DFT results

[LDA (VWN)] B2 VRu (Pm-3m): D(E) averaged from about 0.4 eV below to about 0.4 eV above EF = 1.669 states/eV per atom